DFT results

Within r2SCAN+rVV10, TlInP2Se6 (P-1, No. 2) is found to have a mean Bader effective charge Q_B of Tl of 0.60 e, a mean Bader effective charge Q_B of In of 1.20 e, a mean Bader effective charge Q_B of P of 0.42 e and a mean Bader effective charge Q_B of Se of -0.44 e. Within r2SCAN + SOC, Sr3MgNb2O9 (P-3m1) is found to have a spin-splitting energy ΔE (VB) of 0.00 meV, a coefficient α of the SOC-induced valence-band spin splitting of 0.00 eV Å, a conduction-band spin splitting of 0.00 meV and a conduction band spin splitting parameter α_c of 0.00 eV Å. BaZn2Ga2 (I4/mmm, No. 139) was studied in DFT (r2SCAN), where its Ba 5d partial density of states at the Fermi level per eV per Ba atom equals 0.66, its Zn 3d partial density of states at the Fermi level per eV per Zn atom equals 0.013, its Ga 4s partial density of states at the Fermi level per eV per Ga atom equals 0.053 and its Ga 4p partial density of states at the Fermi level per eV per Ga atom equals 0.49. Within r2SCAN+U, Fr2KPuBr6 (Fm-3m, No. 225) is found to have a Pu–Br nearest-neighbor distance of 2.86 Å, a K–Br nearest-neighbor distance of 3.12 Å and a Fr–Br nearest-neighbor distance of 4.23 Å. Within DFT (r2SCAN), LiCu2BP2O8(OH)2 (P2_12_12_1, No. 19) is found to have an E(VB) − E(VB−1) in the spin channel of the valence-band maximum of 0.00 eV. Y8NiCu2 (C2/m, No. 12) was studied in DFT (r2SCAN), where its volume dependence of the magnetic moment, ∂ln m/∂ln V equals 0.91 and its incompressibility K equals 52.6 GPa. Within r2SCAN+U+rVV10, CdMn3Cl8 (R-3m) is found to have a theoretical minimum direct energy gap of 3.75 eV. LaRu (Pnma, No. 62) was studied in DFT (r2SCAN), where its mean atomic volume equals 25.6 Å^3/atom. WSe2 (P-6m2, No. 187) was studied in r2SCAN + SOC, where its spin-splitting energy ΔE (VB) equals 490 meV and its conduction-band spin splitting equals 190 meV. SrAg2SiSe2S2 (C2) was studied in r2SCAN shifted to the HSE06 gap, where its long-wavelength refractive index equals 2.47, its ion-clamped dielectric constant equals 6.10, its refractive index at 589 nm equals 2.65, its long-wavelength Δn equals 0.175, its Δn at 589 nm equals 0.224 and its direct-transition absorption onset at α = 1 × 10⁴ cm⁻¹ equals 2.71 eV. Within DFT (r2SCAN), CoRh6Pt (C2/m, No. 12) is found to have a Co 3d partial density of states at the Fermi level per eV per Co atom of 1.18, a Rh 4d partial density of states at the Fermi level per eV per Rh atom of 1.20 and a Pt 5d partial density of states at the Fermi level per eV per Pt atom of 0.94. Within hybrid DFT (HSE06), FrNiVF6 (Imma, No. 74) is found to have a theoretical bandgap of 3.71 eV. Ti8NiSb2 (C2/m, No. 12) was studied in DFT (r2SCAN), where its enthalpy of formation equals -0.32 eV/atom. Within r2SCAN+U, PuMoF6 (C2/m, No. 12) is found to have a conduction-band density-of-states effective mass of 11 m_0, a 300 K effective density of conduction-band states N_C of 9.7e+20 per cm³, a ΔE to next CB (same spin) of 0.19 eV, a separation between the spin-up and spin-down conduction band minima of 1.67 eV, a hole density-of-states effective mass of 23 m_0 and an effective valence band density of states (300 K) of 2.8e+21 per cm³. Within DFT (r2SCAN), Li6Zr2O7 (C2/c, No. 15) is found to have a principal EFG component V_zz at the Zr site of -3.00 ×10²¹ V/m², a Zr quadrupolar asymmetry parameter η_Q of 0.05, a Zr quadrupolar coupling magnitude of 12.8 MHz and a maximum zirconium nuclear quadrupole resonance (NQR) frequency of 3.83 MHz. BrF5 (Cmc2_1, No. 36) was studied in hybrid DFT (HSE06), where its theoretical bandgap equals 5.27 eV.